According to r²SCAN, MgHf2MnIr2Al2 (P-4m2) has a volume of 16 Å³/atom.

At the r²SCAN level, lanthanum iron cobalt silicide (La2FeCoSi2) (P-4m2, No. 115) shows a unscreened plasma energy of free electrons of 2.35 eV, a least unscreened plasma energy over polarisations of 2.26 eV, a lowest plasmon of 14.66 eV, a sunlight absorbed by an opaque piece of 49 %, a daylight through a 10 nm film of 35 % and a width of hyperbolic range of 0.00 eV.

At the r²SCAN level, the Sr-Rh-Zn compound Sr2RhZn5 (I4mm, No. 107) shows a unscreened plasma energy of free electrons of 3.46 eV, a least unscreened plasma energy over polarisations of 2.40 eV, a lowest plasmon of 10.67 eV, a plasmonic quality −ε1/ε2 at 633 nm of 0.73, a sunlight absorbed by an opaque piece of 35 % and a daylight through a 10 nm film of 34 %.

According to HSE06, rubidium calcium mercury fluoride (Rb2CaHgF6) (Fm-3m, No. 225) has a theoretical band gap of 5.3 eV.

According to r²SCAN, terbium cobalt silicide (TbCoSi) (P4/nmm, No. 129) (remark: metallic, and in good metals electrons carry most of the heat) has a bulk over shear modulus of 1.63, a longitudinal sound speed of 4.70 km/s, a transverse sound speed of 2.73 km/s, a mean sound speed of 3.03 km/s, a Debye temperature of 347 K and a minimum lattice thermal conductivity of 0.84 W/(m K).

According to r²SCAN, the Sr-Sc-Pt compound SrScPt2 (R-3m, No. 166) has a reflectance (450 nm) of 50 %, a reflectance (550 nm) of 53 %, a reflectance (633 nm) of 49 % and a reflectance (650 nm) of 49 %.

At the r²SCAN level, BaCr2S4 (Pmmn) shows a mean Bader basin volume (Ba) of 29.1 Å³, a mean Bader basin volume (Cr) of 9.8 Å³ and a mean Bader basin volume (S) of 27.4 Å³.

At the r²SCAN level, barium silver tantalum oxide (Ba2AgTaO6) (Fm-3m, No. 225) shows a Neel temperature of 330 K, a mean field temperature of 450 K, a Curie Weiss temperature of -452 K and a magnon bandwidth of 188 meV.

At the r²SCAN level, the Tm-Ni-In compound TmNiIn (P-62m, No. 189) shows a states at the Fermi level per eV per atom of its element (Tm 5d) of 0.93, a states at the Fermi level per eV per atom of its element (Ni 3d) of 0.50, a states at the Fermi level per eV per atom of its element (In 5s) of 0.026 and a states at the Fermi level per eV per atom of its element (In 5p) of 0.72.

At the r²SCAN level, La3SiO2N3 (Fmm2, No. 42) shows a mean Bader charge (La) of 1.98 e, a mean Bader charge (Si) of 3.14 e, a mean Bader charge (O) of -1.49 e and a mean Bader charge (N) of -2.04 e.

According to r2SCAN+rVV10, C11H11ClN2Sn (P-1, No. 2) has a field gradient Vzz (Sn) of -29.7 ×10²¹ V/m², a field gradient's asymmetry (Sn) of 0.19, a field gradient Vzz (Cl) of 11.1 ×10²¹ V/m², a field gradient's asymmetry (Cl) of 0.15, a quadrupole coupling size (Cl) of 21.9 MHz and a highest NQR line (Cl) of 11.0 MHz.

At the r²SCAN level, the Rh-Pd-Ag-In compound RhPd2AgIn4 (R-3m, No. 166) shows a reflectance (450 nm) of 44 %, a reflectance (550 nm) of 48 %, a reflectance (633 nm) of 55 % and a reflectance (650 nm) of 56 %.